{"formula": "ClF4Ge4N", "case": "ultrathin sheet", "xc": "SCAN", "remark": "doubtful", "ionization potential (IP) [eV]": 5.54}
{"formula": "W3MoSe4Te4", "sg": "Pmm2", "case": "-2% uniaxial strain along [001]", "xc": "HSE06", "calculated band gap [eV]": 1.16}